DFT results

orthorhombic ScMn<sub>5</sub>Al<sub>7</sub> (space group Imm2, orthorhombic) | r²SCAN | ΔE<sub>f</sub> -0.30 eV per atom
tetragonal Nb<sub>3</sub>W<sub>4</sub>Cr (space group P4/mmm, tetragonal) | r²SCAN | K<sub>0</sub> 254 GPa